Relaxed structures from a DFT study of CF3CO adsorbed on Ir(111) precovered with 3.9 N per nm²

They can include metastable forms and reference structures, such as a clean host or a free molecule. Learned potentials proposed many of the starting structures, and made any amorphous part.

A slab (C2F3Ir96N4O), relaxed in rev-vdW-DF2 with the first 64 atoms held:
106
Lattice="10.9144 0 0 -5.4572 9.4522 0 0 0 27.5" pbc="T T F"
Ir 1.364 0.788 6
Ir 4.093 0.788 6
Ir 6.822 0.788 6
Ir 9.55 0.788 6
Ir 0 3.151 6
Ir 2.729 3.151 6
Ir 5.457 3.151 6
Ir 8.186 3.151 6
Ir -1.364 5.514 6
Ir 1.364 5.514 6
Ir 4.093 5.514 6
Ir 6.822 5.514 6
Ir -2.729 7.877 6
Ir 0 7.877 6
Ir 2.729 7.877 6
Ir 5.457 7.877 6
Ir 0 0 8.228
Ir 2.729 0 8.228
Ir 5.457 0 8.228
Ir 8.186 0 8.228
Ir -1.364 2.363 8.228
Ir 1.364 2.363 8.228
Ir 4.093 2.363 8.228
Ir 6.822 2.363 8.228
Ir -2.729 4.726 8.228
Ir 0 4.726 8.228
Ir 2.729 4.726 8.228
Ir 5.457 4.726 8.228
Ir -4.093 7.089 8.228
Ir -1.364 7.089 8.228
Ir 1.364 7.089 8.228
Ir 4.093 7.089 8.228
Ir 0 1.575 10.456
Ir 2.729 1.575 10.456
Ir 5.457 1.575 10.456
Ir 8.186 1.575 10.456
Ir -1.364 3.938 10.456
Ir 1.364 3.938 10.456
Ir 4.093 3.938 10.456
Ir 6.822 3.938 10.456
Ir -2.729 6.301 10.456
Ir 0 6.301 10.456
Ir 2.729 6.301 10.456
Ir 5.457 6.301 10.456
Ir -4.093 8.665 10.456
Ir -1.364 8.665 10.456
Ir 1.364 8.665 10.456
Ir 4.093 8.665 10.456
Ir 1.364 0.788 12.684
Ir 4.093 0.788 12.684
Ir 6.822 0.788 12.684
Ir 9.55 0.788 12.684
Ir 0 3.151 12.684
Ir 2.729 3.151 12.684
Ir 5.457 3.151 12.684
Ir 8.186 3.151 12.684
Ir -1.364 5.514 12.684
Ir 1.364 5.514 12.684
Ir 4.093 5.514 12.684
Ir 6.822 5.514 12.684
Ir -2.729 7.877 12.684
Ir 0 7.877 12.684
Ir 2.729 7.877 12.684
Ir 5.457 7.877 12.684
Ir 2.738 0.006 14.889
Ir -1.354 2.362 14.917
Ir 1.362 2.364 14.86
Ir 4.096 2.362 14.89
Ir 6.822 2.356 14.856
Ir -2.719 4.715 14.896
Ir 0.003 4.721 14.855
Ir 2.714 4.725 14.927
Ir 5.458 4.721 14.904
Ir -1.363 7.092 14.915
Ir 1.366 7.08 14.899
Ir 4.091 7.092 14.851
Ir 6.814 7.099 14.889
Ir -5.44 9.44 14.943
Ir -0.001 9.45 14.899
Ir 2.721 9.451 14.92
Ir -2.774 6.274 17.048
Ir 5.429 1.546 17.149
Ir 2.777 1.58 17.124
Ir 4.099 3.928 17.052
Ir -1.383 3.954 17.143
Ir 2.726 6.293 17.136
Ir -4.05 8.634 17.118
Ir 1.324 8.633 17.07
Ir -0.023 1.522 17.166
Ir 8.234 1.554 17.157
Ir 1.41 3.953 17.234
Ir 6.831 3.98 17.159
Ir 5.508 6.265 17.154
Ir 0.014 6.354 17.163
Ir 4.089 8.716 17.162
Ir -1.361 8.661 17.261
N 1.372 2.237 18.302
N 6.822 2.353 18.256
N -0.093 4.786 18.3
N 4.116 7.088 18.254
C -2.143 8.646 19.064
O -3.397 8.636 19.189
F -0.176 9.241 20.3
C -1.346 8.583 20.393
F -1.085 7.284 20.666
F -2.045 9.105 21.413

A slab (C2F3Ir96N4O), relaxed in rev-vdW-DF2 with the first 64 atoms held:
106
Lattice="10.9144 0 0 -5.4572 9.4522 0 0 0 27.5" pbc="T T F"
Ir 1.364 0.788 6
Ir 4.093 0.788 6
Ir 6.822 0.788 6
Ir 9.55 0.788 6
Ir 0 3.151 6
Ir 2.729 3.151 6
Ir 5.457 3.151 6
Ir 8.186 3.151 6
Ir -1.364 5.514 6
Ir 1.364 5.514 6
Ir 4.093 5.514 6
Ir 6.822 5.514 6
Ir -2.729 7.877 6
Ir 0 7.877 6
Ir 2.729 7.877 6
Ir 5.457 7.877 6
Ir 0 0 8.228
Ir 2.729 0 8.228
Ir 5.457 0 8.228
Ir 8.186 0 8.228
Ir -1.364 2.363 8.228
Ir 1.364 2.363 8.228
Ir 4.093 2.363 8.228
Ir 6.822 2.363 8.228
Ir -2.729 4.726 8.228
Ir 0 4.726 8.228
Ir 2.729 4.726 8.228
Ir 5.457 4.726 8.228
Ir -4.093 7.089 8.228
Ir -1.364 7.089 8.228
Ir 1.364 7.089 8.228
Ir 4.093 7.089 8.228
Ir 0 1.575 10.456
Ir 2.729 1.575 10.456
Ir 5.457 1.575 10.456
Ir 8.186 1.575 10.456
Ir -1.364 3.938 10.456
Ir 1.364 3.938 10.456
Ir 4.093 3.938 10.456
Ir 6.822 3.938 10.456
Ir -2.729 6.301 10.456
Ir 0 6.301 10.456
Ir 2.729 6.301 10.456
Ir 5.457 6.301 10.456
Ir -4.093 8.665 10.456
Ir -1.364 8.665 10.456
Ir 1.364 8.665 10.456
Ir 4.093 8.665 10.456
Ir 1.364 0.788 12.684
Ir 4.093 0.788 12.684
Ir 6.822 0.788 12.684
Ir 9.55 0.788 12.684
Ir 0 3.151 12.684
Ir 2.729 3.151 12.684
Ir 5.457 3.151 12.684
Ir 8.186 3.151 12.684
Ir -1.364 5.514 12.684
Ir 1.364 5.514 12.684
Ir 4.093 5.514 12.684
Ir 6.822 5.514 12.684
Ir -2.729 7.877 12.684
Ir 0 7.877 12.684
Ir 2.729 7.877 12.684
Ir 5.457 7.877 12.684
Ir -2.725 4.731 14.834
Ir 2.74 0.002 14.888
Ir 5.466 0.002 14.896
Ir -1.358 2.358 14.916
Ir 1.365 2.355 14.854
Ir 4.083 2.355 14.88
Ir 6.835 2.361 14.914
Ir -0.006 4.724 14.914
Ir 2.734 4.718 14.918
Ir 5.467 4.738 14.895
Ir -1.36 7.083 14.906
Ir 1.381 7.096 14.886
Ir 4.088 7.099 14.854
Ir 6.816 7.093 14.923
Ir 2.739 9.449 14.856
Ir -5.444 9.438 14.96
Ir -0.003 1.584 17.142
Ir 5.447 1.605 17.056
Ir 8.192 1.58 17.147
Ir -1.358 3.935 17.14
Ir 4.133 3.896 17.062
Ir -2.719 6.337 17.143
Ir 0.053 6.333 17.078
Ir 5.46 6.271 17.135
Ir -4.086 8.618 17.112
Ir 6.779 3.912 17.163
Ir 1.355 3.986 17.166
Ir 2.69 6.244 17.162
Ir -1.362 8.653 17.189
Ir 1.283 8.652 17.167
Ir 4.119 8.683 17.233
Ir 2.794 1.56 17.261
N 8.058 0.028 18.301
N 1.314 2.409 18.299
N -2.734 4.735 18.257
N 4.081 6.966 18.3
C 3.111 0.06 18.822
O -3.502 8.947 19.081
F 4.998 1.146 19.872
C 3.846 0.469 20.116
F -1.292 8.82 20.825
F 3.066 1.255 20.879

A slab (C2F3Ir96N4O), relaxed in rev-vdW-DF2 with the first 64 atoms held:
106
Lattice="10.9144 0 0 -5.4572 9.4522 0 0 0 27.5" pbc="T T F"
Ir 1.364 0.788 6
Ir 4.093 0.788 6
Ir 6.822 0.788 6
Ir 9.55 0.788 6
Ir 0 3.151 6
Ir 2.729 3.151 6
Ir 5.457 3.151 6
Ir 8.186 3.151 6
Ir -1.364 5.514 6
Ir 1.364 5.514 6
Ir 4.093 5.514 6
Ir 6.822 5.514 6
Ir -2.729 7.877 6
Ir 0 7.877 6
Ir 2.729 7.877 6
Ir 5.457 7.877 6
Ir 0 0 8.228
Ir 2.729 0 8.228
Ir 5.457 0 8.228
Ir 8.186 0 8.228
Ir -1.364 2.363 8.228
Ir 1.364 2.363 8.228
Ir 4.093 2.363 8.228
Ir 6.822 2.363 8.228
Ir -2.729 4.726 8.228
Ir 0 4.726 8.228
Ir 2.729 4.726 8.228
Ir 5.457 4.726 8.228
Ir -4.093 7.089 8.228
Ir -1.364 7.089 8.228
Ir 1.364 7.089 8.228
Ir 4.093 7.089 8.228
Ir 0 1.575 10.456
Ir 2.729 1.575 10.456
Ir 5.457 1.575 10.456
Ir 8.186 1.575 10.456
Ir -1.364 3.938 10.456
Ir 1.364 3.938 10.456
Ir 4.093 3.938 10.456
Ir 6.822 3.938 10.456
Ir -2.729 6.301 10.456
Ir 0 6.301 10.456
Ir 2.729 6.301 10.456
Ir 5.457 6.301 10.456
Ir -4.093 8.665 10.456
Ir -1.364 8.665 10.456
Ir 1.364 8.665 10.456
Ir 4.093 8.665 10.456
Ir 1.364 0.788 12.684
Ir 4.093 0.788 12.684
Ir 6.822 0.788 12.684
Ir 9.55 0.788 12.684
Ir 0 3.151 12.684
Ir 2.729 3.151 12.684
Ir 5.457 3.151 12.684
Ir 8.186 3.151 12.684
Ir -1.364 5.514 12.684
Ir 1.364 5.514 12.684
Ir 4.093 5.514 12.684
Ir 6.822 5.514 12.684
Ir -2.729 7.877 12.684
Ir 0 7.877 12.684
Ir 2.729 7.877 12.684
Ir 5.457 7.877 12.684
Ir 1.368 2.363 14.836
Ir -2.732 4.731 14.848
Ir 1.365 7.09 14.849
Ir 2.734 0.002 14.897
Ir -1.36 2.374 14.898
Ir 4.094 2.36 14.904
Ir 6.832 2.357 14.927
Ir -0.003 4.723 14.918
Ir 2.729 4.713 14.908
Ir 5.473 4.74 14.894
Ir -1.348 7.087 14.925
Ir 4.09 7.087 14.891
Ir 6.818 7.07 14.894
Ir -5.448 9.448 14.914
Ir 0.008 9.445 14.861
Ir 2.735 9.427 14.937
Ir 8.217 1.55 17.071
Ir 2.734 1.571 17.145
Ir -1.367 3.937 17.137
Ir 1.364 3.941 17.142
Ir 4.143 3.959 17.077
Ir 2.748 6.242 17.123
Ir 0.008 6.269 17.142
Ir -2.724 6.358 17.149
Ir -4.056 8.632 17.056
Ir 4.123 8.695 17.139
Ir -0.052 1.559 17.166
Ir 5.442 1.638 17.16
Ir 6.769 3.918 17.159
Ir -1.424 8.674 17.162
Ir 1.394 8.696 17.234
Ir 5.411 6.341 17.252
N 5.361 0.067 18.303
N 1.346 2.347 18.27
N 8.17 4.737 18.253
N 1.387 6.994 18.291
C 5.041 7 19.062
O 4.445 8.101 19.205
F 5.284 4.962 20.298
C 5.449 6.295 20.385
F 6.754 6.552 20.622
F 4.729 6.742 21.426

A slab (C2F3Ir96N4O), relaxed in rev-vdW-DF2 with the first 64 atoms held:
106
Lattice="10.9144 0 0 -5.4572 9.4522 0 0 0 27.5" pbc="T T F"
Ir 1.364 0.788 6
Ir 4.093 0.788 6
Ir 6.822 0.788 6
Ir 9.55 0.788 6
Ir 0 3.151 6
Ir 2.729 3.151 6
Ir 5.457 3.151 6
Ir 8.186 3.151 6
Ir -1.364 5.514 6
Ir 1.364 5.514 6
Ir 4.093 5.514 6
Ir 6.822 5.514 6
Ir -2.729 7.877 6
Ir 0 7.877 6
Ir 2.729 7.877 6
Ir 5.457 7.877 6
Ir 0 0 8.228
Ir 2.729 0 8.228
Ir 5.457 0 8.228
Ir 8.186 0 8.228
Ir -1.364 2.363 8.228
Ir 1.364 2.363 8.228
Ir 4.093 2.363 8.228
Ir 6.822 2.363 8.228
Ir -2.729 4.726 8.228
Ir 0 4.726 8.228
Ir 2.729 4.726 8.228
Ir 5.457 4.726 8.228
Ir -4.093 7.089 8.228
Ir -1.364 7.089 8.228
Ir 1.364 7.089 8.228
Ir 4.093 7.089 8.228
Ir 0 1.575 10.456
Ir 2.729 1.575 10.456
Ir 5.457 1.575 10.456
Ir 8.186 1.575 10.456
Ir -1.364 3.938 10.456
Ir 1.364 3.938 10.456
Ir 4.093 3.938 10.456
Ir 6.822 3.938 10.456
Ir -2.729 6.301 10.456
Ir 0 6.301 10.456
Ir 2.729 6.301 10.456
Ir 5.457 6.301 10.456
Ir -4.093 8.665 10.456
Ir -1.364 8.665 10.456
Ir 1.364 8.665 10.456
Ir 4.093 8.665 10.456
Ir 1.364 0.788 12.684
Ir 4.093 0.788 12.684
Ir 6.822 0.788 12.684
Ir 9.55 0.788 12.684
Ir 0 3.151 12.684
Ir 2.729 3.151 12.684
Ir 5.457 3.151 12.684
Ir 8.186 3.151 12.684
Ir -1.364 5.514 12.684
Ir 1.364 5.514 12.684
Ir 4.093 5.514 12.684
Ir 6.822 5.514 12.684
Ir -2.729 7.877 12.684
Ir 0 7.877 12.684
Ir 2.729 7.877 12.684
Ir 5.457 7.877 12.684
Ir 4.094 2.354 14.845
Ir 0 4.73 14.849
Ir -4.085 7.094 14.848
Ir 2.726 9.45 14.848
Ir 5.458 0 14.911
Ir 6.817 2.348 14.899
Ir -1.355 2.357 14.922
Ir 1.371 2.367 14.894
Ir -2.718 4.738 14.9
Ir 2.725 4.716 14.893
Ir 5.47 4.717 14.925
Ir -1.365 7.088 14.909
Ir 1.368 7.086 14.924
Ir 4.1 7.098 14.892
Ir -2.7 9.435 14.941
Ir 5.46 9.443 14.897
Ir 0.052 1.546 17.071
Ir 2.677 1.57 17.142
Ir 5.467 1.581 17.125
Ir 1.375 3.932 17.129
Ir 6.876 3.905 17.073
Ir -2.725 6.287 17.121
Ir 2.776 6.274 17.067
Ir 4.108 8.657 17.129
Ir 8.183 1.623 17.163
Ir -1.41 3.914 17.163
Ir 4.088 3.993 17.158
Ir -0.002 6.347 17.16
Ir 5.404 6.272 17.152
Ir 1.328 8.643 17.155
Ir -4.105 8.717 17.159
Ir -1.31 8.64 17.303
N 4.088 2.368 18.246
N 6.811 7.071 18.235
N 2.734 9.447 18.249
N 0 4.723 18.252
C -1.591 8.787 19.305
O -2.65 9.134 19.78
F 0.297 7.443 20.087
F 5.851 0.166 20.336
C -0.433 8.548 20.351
F -0.936 8.419 21.584

A slab (C2F3Ir96N4O), relaxed in rev-vdW-DF2 with the first 64 atoms held:
106
Lattice="10.9144 0 0 -5.4572 9.4522 0 0 0 27.5" pbc="T T F"
Ir 1.364 0.788 6
Ir 4.093 0.788 6
Ir 6.822 0.788 6
Ir 9.55 0.788 6
Ir 0 3.151 6
Ir 2.729 3.151 6
Ir 5.457 3.151 6
Ir 8.186 3.151 6
Ir -1.364 5.514 6
Ir 1.364 5.514 6
Ir 4.093 5.514 6
Ir 6.822 5.514 6
Ir -2.729 7.877 6
Ir 0 7.877 6
Ir 2.729 7.877 6
Ir 5.457 7.877 6
Ir 0 0 8.228
Ir 2.729 0 8.228
Ir 5.457 0 8.228
Ir 8.186 0 8.228
Ir -1.364 2.363 8.228
Ir 1.364 2.363 8.228
Ir 4.093 2.363 8.228
Ir 6.822 2.363 8.228
Ir -2.729 4.726 8.228
Ir 0 4.726 8.228
Ir 2.729 4.726 8.228
Ir 5.457 4.726 8.228
Ir -4.093 7.089 8.228
Ir -1.364 7.089 8.228
Ir 1.364 7.089 8.228
Ir 4.093 7.089 8.228
Ir 0 1.575 10.456
Ir 2.729 1.575 10.456
Ir 5.457 1.575 10.456
Ir 8.186 1.575 10.456
Ir -1.364 3.938 10.456
Ir 1.364 3.938 10.456
Ir 4.093 3.938 10.456
Ir 6.822 3.938 10.456
Ir -2.729 6.301 10.456
Ir 0 6.301 10.456
Ir 2.729 6.301 10.456
Ir 5.457 6.301 10.456
Ir -4.093 8.665 10.456
Ir -1.364 8.665 10.456
Ir 1.364 8.665 10.456
Ir 4.093 8.665 10.456
Ir 1.364 0.788 12.684
Ir 4.093 0.788 12.684
Ir 6.822 0.788 12.684
Ir 9.55 0.788 12.684
Ir 0 3.151 12.684
Ir 2.729 3.151 12.684
Ir 5.457 3.151 12.684
Ir 8.186 3.151 12.684
Ir -1.364 5.514 12.684
Ir 1.364 5.514 12.684
Ir 4.093 5.514 12.684
Ir 6.822 5.514 12.684
Ir -2.729 7.877 12.684
Ir 0 7.877 12.684
Ir 2.729 7.877 12.684
Ir 5.457 7.877 12.684
Ir 4.099 2.363 14.847
Ir 0.004 4.726 14.838
Ir 4.094 7.084 14.848
Ir 2.751 0.005 14.892
Ir 5.449 0.01 14.919
Ir -1.362 2.362 14.904
Ir 1.365 2.373 14.907
Ir 6.817 2.356 14.863
Ir -2.721 4.72 14.897
Ir 2.73 4.732 14.919
Ir 5.456 4.707 14.919
Ir -1.365 7.088 14.907
Ir 1.365 7.082 14.905
Ir 6.813 7.098 14.894
Ir -5.439 9.429 14.916
Ir 2.72 9.444 14.919
Ir -2.765 6.281 17.047
Ir 0.001 1.52 17.078
Ir 2.679 1.582 17.121
Ir -1.36 3.929 17.144
Ir 1.382 3.933 17.137
Ir 4.078 3.945 17.14
Ir 2.738 6.301 17.144
Ir 5.515 6.264 17.145
Ir 1.329 8.646 17.074
Ir -4.049 8.69 17.126
Ir 5.475 1.535 17.223
Ir 8.257 1.553 17.16
Ir 6.873 3.984 17.167
Ir 0.021 6.354 17.168
Ir 4.103 8.72 17.162
Ir -1.362 8.62 17.259
N 4.004 2.397 18.296
N 6.932 2.402 18.299
N 0.009 4.743 18.26
N 4.13 7.096 18.251
C -2.13 8.59 19.063
O -3.383 8.63 19.201
F -0.123 9.047 20.297
C -1.329 8.458 20.386
F -1.143 7.141 20.637
F -1.993 9.003 21.417
